Compound; Space group; Method; me* [m_e]
RbAgTe; No. 129; r2SCAN; 0.17